First-principles data

When MoSSe (space group No. 187) (P-6m2 order with 30% unlike pairs) is calculated with PET-OMat-S+D3(BJ) (machine-learned potential), the energy relative to the P-6m2 order with 35% unlike pairs is 3.146 meV/atom.